Ba6Au2Al (Fmmm), (100) surface, 5.7 Å film
functional: r²SCAN+SOC
DOS within ~0.2 eV of E_F: 1.057 states/eV per atom

ScZr3Cu4 (P4/mmm), (110) surface, 6.8 Å film
functional: GGA-PBEsol
DOS within ~0.2 eV of E_F: 1.116 states/eV per atom

orthorhombic CaNbBi₂O₈ (Cmmm), (100) slab, 10.4 Å thin film
functional: GGA-PBEsol
DOS within ~0.2 eV of E_F: 0.177 states/eV per atom

rhombohedral Co₂Sb₃ (R3̄c), (101̄1) slab, 10.5 Å thin film
functional: v2-sregTM
DOS within ~0.2 eV of E_F: 0.852 states/eV per atom

full-Heusler MnCu₂In, (110) slab, 8.6 Å thin film
functional: SCAN+rVV10
DOS within ~0.2 eV of E_F: 0.450 states/eV per atom
maximum spin magnetic moment on a single atom: 4.285 μ_B

YbHg (Pm-3m), (110) surface, 15.6 Å film
functional: optB86b-vdW
remark: doubtful
DOS within ~0.2 eV of E_F: 0.632 states/eV per atom

LaPt (Cmcm)
functional: GAM
DOS within ~0.2 eV of E_F: 0.821 states/eV per atom
Fermi velocity averaged over the Fermi surface: 4.589 10⁵ m/s

monoclinic Ta₂W₂C₃Si (C2/m)
functional: r²SCAN
DOS within ~0.2 eV of E_F: 0.375 states/eV per atom

orthorhombic Zr₂ZnSi (Amm2), (010) slab, 5.7 Å thin film
functional: r²SCAN+D3(BJ)
DOS within ~0.2 eV of E_F: 0.914 states/eV per atom

MnNiCu2 (I-4m2), (100) surface, 5.4 Å film
functional: GGA-PBEsol
remark: doubtful
DOS within ~0.2 eV of E_F: 0.605 states/eV per atom
spin polarization around the Fermi energy: -33.01 %

monoclinic Sn₃AsTe₂ (C2/m), (001) slab, 13.1 Å thin film
functional: HSE
DOS within ~0.2 eV of E_F: 0.330 states/eV per atom

Y6AsN2S2 (C2/m), (110) surface, 5.3 Å film
functional: DFT-LDA
DOS within ~0.2 eV of E_F: 0.922 states/eV per atom

tetragonal Fe₃Co₂Pd (P4/mmm)
functional: GGA-PBEsol
DOS within ~0.2 eV of E_F: 0.687 states/eV per atom
spin polarization around the Fermi energy: -56.49 %
maximum spin magnetic moment on a single atom: 2.857 μ_B

monoclinic CoPdNi (C2/m), (100) slab, 15.9 Å thin film
functional: HISS
DOS within ~0.2 eV of E_F: 0.258 states/eV per atom
spin polarization around the Fermi energy: -18.01 %
maximum spin magnetic moment on a single atom: 2.342 μ_B

trigonal Ti₂Ni₃Cu (P3̄m1), (112̄0) slab, 8.3 Å thin film
functional: r²SCAN
DOS within ~0.2 eV of E_F: 0.853 states/eV per atom

tetragonal Ta₅Nb₄Pt (P4/mmm), (110) slab, 9.3 Å thin film
functional: GGA-PBEsol
DOS within ~0.2 eV of E_F: 1.056 states/eV per atom

tetragonal La₃Fe₂B₂N₃ (I4/mmm), (100) slab, 3.6 Å thin film
functional: GGA-PBEsol
DOS within ~0.2 eV of E_F: 0.550 states/eV per atom
spin polarization around the Fermi energy: -16.55 %
maximum spin magnetic moment on a single atom: 1.907 μ_B

RhPt₂, film with its surfaces parallel to the (001) planes, thickness ~12 Å, Ni replacing the outermost Pt atoms
functional: r²SCAN
DOS within ~0.2 eV of E_F: 1.263 states/eV per atom
spin polarization around the Fermi energy: -34.03 %
maximum spin magnetic moment on a single atom: 1.342 μ_B

tetragonal Nb₈Ir (I4/mmm), (100) slab, 14.5 Å thin film
functional: r²SCAN+SOC
DOS within ~0.2 eV of E_F: 0.988 states/eV per atom

monoclinic Rh₂Cu₅ (C2/c), (100) slab, 11.4 Å thin film
functional: r²SCAN
DOS within ~0.2 eV of E_F: 1.028 states/eV per atom

W5As4 (I4/m)
functional: r²SCAN
DOS within ~0.2 eV of E_F: 0.367 states/eV per atom

HfPd2Cu, (100) film, about 8 Å thick ({110} on the underlying tetragonal axes), with Au for the outermost Cu
functional: vdW-DF-cx
DOS within ~0.2 eV of E_F: 0.769 states/eV per atom

tetragonal CaTaGe (P4/nmm), (101) slab, 14.3 Å thin film
functional: AM05
DOS within ~0.2 eV of E_F: 0.573 states/eV per atom

YFe4Ge2, (100) film, about 7 Å thick, with Pb for the outermost Ge
functional: AM05
DOS within ~0.2 eV of E_F: 0.986 states/eV per atom
spin polarization around the Fermi energy: -15.31 %
maximum spin magnetic moment on a single atom: 1.986 μ_B

MnP-type PdSi, (110) slab, 8.7 Å thin film
functional: r²SCAN+SOC
DOS within ~0.2 eV of E_F: 0.287 states/eV per atom

tetragonal UNi₂P₂ (I4/mmm), (100) slab, 7.4 Å thin film
functional: r²SCAN
remark: doubtful: the cell isn't fully relaxed
DOS within ~0.2 eV of E_F: 0.806 states/eV per atom
spin polarization around the Fermi energy: 36.09 %
maximum spin magnetic moment on a single atom: 2.734 μ_B

tetragonal ordered Hf₀.₅Ti₀.₅Ag (P4mm), (110) slab, 7.1 Å thin film
functional: r²SCAN
DOS within ~0.2 eV of E_F: 1.008 states/eV per atom

Pd5Te (Cmmm)
functional: r²SCAN+SOC
DOS within ~0.2 eV of E_F: 0.656 states/eV per atom

orthorhombic La₂Sb (Pnma), (001) slab, 21.0 Å thin film
functional: GGA-PBEsol
DOS within ~0.2 eV of E_F: 1.202 states/eV per atom

V3Mo (Fm-3m), (110) surface, 6.4 Å film
functional: r²SCAN
DOS within ~0.2 eV of E_F: 1.320 states/eV per atom

Cu₃GeO₄, film with its surfaces parallel to the (010) planes, ~11 Å thick, indexed on the ordered crystal's axes, outermost O replaced by Se
functional: HSE
DOS within ~0.2 eV of E_F: 0.079 states/eV per atom
spin polarization around the Fermi energy: -36.77 %
maximum spin magnetic moment on a single atom: 0.433 μ_B

Sr2CaMg3 (P4/mmm), (110) surface, 11.5 Å film
functional: HSE
DOS within ~0.2 eV of E_F: 0.778 states/eV per atom